| Compound | System | Method | Remark | Minimum segregation energy over all sites, relative to a substitutional site in bulk Mo (negative if bound) [eV] |
|---|---|---|---|---|
| Pd at the Σ13 (431)[-111] symmetric tilt grain boundary in bcc Mo | one solute atom per 1.01 nm² | r²SCAN | this method missed its lab check | -0.86 |